Simulation summary

| formula | symmetry | case | method | remark | result |
|---|---|---|---|---|---|
| thortveitite-type scandium disilicate | - | Ti_Sc defect, substitution level 1/6 | PBE | - | substitution energy E_sub 2.3 eV |
| Pd1 Si2 Ti1 | Pmc2_1 | - | PET-OMat-S (machine-learned potential) | without LO-TO splitting | highest phonon wavenumber at q = 0 (without LO–TO splitting) 420 cm⁻¹ |
| As2 Sc2 Se2 Zr1 | Pmmm | neutral Sc_Se defect (next to 2 Sc and 2 Zr), 28-atom simulation cell | LDA | - | DOS within ~0.4 eV of E_F 0.329 states/eV per atom |
| (11-20) C1 Ge2 Si3 surface | P3m1 | 5.5 Å thick film | PBEsol | - | work function Φ 4.9 eV |
| MnRh2O4 | Fd-3m | neutral Rh vacancy, 28-atom cell | PBEsol | doubtful | total spin moment per cell 0.015 μB; maximum spin magnetic moment on a single atom 4.014 μB |
| 1T-titanium diselenide | P-3m1 | - | PBE+D3(BJ) | - | formation energy from the elements -1.1 eV/atom |
| (11-20) Ag1 Al1 surface | P-6m2 | 7.4 Å thick film | PBE | - | specific surface energy 0.8 J m-2 |
| Mo1 S2 Se2 W1 | Pm | 2D sheet, 3-layer stack | HSE06@PBE | - | conduction band minimum below the vacuum level 3.7 eV |
| zircon-type LuVO4 | I41/amd | (110) surface, 7.5 Å film | PBE | - | IP 7.5 eV |
| SrSc2HfGe2 | I4mm | neutral Ge vacancy (9-fold site), 30-atom cell | PBE | - | mean radial displacement of the defect's first coordination shell (positive outward) 0.044 Å; displacement d_max of the most displaced host atom 0.546 Å |
| (001) zinc metaphosphate surface | C2/c | 7.1 Å thick film | PBE0@PBE | - | conduction band minimum below the vacuum level 4.0 eV |
| In1 Na3 | I4/mmm | - | MACE-MPA-0 (machine-learned potential) | doubtful: it relaxed to a cell whose proportions differ from the given one's by over 8% | formation energy from the elements -0.1 eV/atom |
| Ni6CuIn3Au2 | Pmm2 | - | PBEsol | - | formation energy from the elements 0.0 eV/atom |
| Al2 As1 Sb1 | P-4m2 | - | r2SCAN | - | mean atomic volume 26 Å^3/atom |
| Al2InGaN4 | Cm | - | PBEsol | - | harmonic average of the effective mass of holes over crystal directions 0.602 mₑ |
| rock-salt ScP | Fm-3m | (110) surface, 9.3 Å film | PBEsol | - | work function Φ 4.3 eV |
| As5 B1 Ga4 | R3m | - | PBE | doubtful: the k-mesh, or the interpolation on it, may be too coarse | unit-cell parameter a 4.008 Å; unit-cell parameter c 47.58 Å |
| (110) Co1 Ge1 Ru1 Zn1 surface | F-43m | 6.2 Å thick film | PBEsol | - | work function Φ 4.8 eV |
| Hf2 N4 Ti1 V1 | P2/m | - | PBE | - | unit-cell parameter a 5.320 Å; b lattice parameter 3.131 Å; unit-cell parameter c 5.418 Å |
| Bi2 Mn1 Se2 Te2 | - | Ge_Bi defect in a sheet, substitution level 1/8 | PBE | - | total spin moment per cell 19 μB; maximum spin magnetic moment on a single atom 4.122 μB |
| NbRu2Al | Fm-3m | (110) surface, 6.5 Å film | PBEsol | - | specific surface energy 2.8 J m-2 |
| Mg2 N4 Si1 Sn1 | I-4 | C_N defect, substitution level 1/16 | MACE-MPA-0 (machine-learned potential) | - | substitution energy E_sub 2.9 eV |
| C2 Mo3 N2 Nb1 | P3m1 | B_C defect (next to 6 Mo), substitution level 1/8 | r2SCAN | - | unit-cell parameter a 2.908 Å; unit-cell parameter c 11.46 Å; average distance from the dopant site to its 6 nearest neighbors 2.220 Å; change in average atomic volume 0.590 % |
| r-boron nitride | - | 2D sheet, thickness 1 layer | r2SCAN+rVV10 | - | average nearest-neighbor distance ⟨d_NN⟩ 1.443 Å; thickness d from the bottommost to the topmost atom 0.000 Å; unit-cell parameter a 2.500 Å |